| formula | symmetry | case | functional | electron affinity [eV] |
|---|---|---|---|---|
| antifluorite Li2S | Fm-3m | (110) surface, 10.1 Å film | HSE06@PBE | 1.7 |